First-principles data

Compound & Space group & Theory & Result \\
\hline
orthorhombic Cu$_{4}$LaSr & Pmmm & r2SCAN meta-GGA & Sr 4d contribution to N(E$_{F}$) in states per eV per Sr atom 0.66; La 5d contribution to N(E$_{F}$) in states per eV per La atom 1.39; La 4f contribution to N(E$_{F}$) in states per eV per La atom 0.13; Cu 3d contribution to N(E$_{F}$) in states per eV per Cu atom 0.079 \\
tetragonal AlGa$_{2}$Zr$_{2}$ & P4/mbm & r2SCAN meta-GGA & Zr 4d contribution to N(E$_{F}$) in states per eV per Zr atom 0.60; Ga 4s contribution to N(E$_{F}$) in states per eV per Ga atom 0.004; Ga 4p contribution to N(E$_{F}$) in states per eV per Ga atom 0.096; Al 3p contribution to N(E$_{F}$) in states per eV per Al atom 0.082 \\